r2SCAN+rVV10 predicts that C8H14N2O7S2 (No. 13) has an electron density of states mass of 13 m_e, an effective density of conduction states at 300 K of 1.2e+21 per cm³, a distance to the next conduction band of 0.00 eV, a hole mass of 15 m_e, a hole density of states mass of 12 m_e and an effective density of valence states at 300 K of 1.1e+21 per cm³.
r2SCAN+rVV10 gives K2Nd2PaSe6 (No. 12) an electron density of states mass of 1.2 m_e, an effective density of conduction states at 300 K of 3.2e+19 per cm³, a distance to the next conduction band of its spin of 0.03 eV, a distance to the conduction bottom of the other spin of 0.08 eV, a hole density of states mass of 12 m_e and an effective density of valence states at 300 K of 1e+21 per cm³.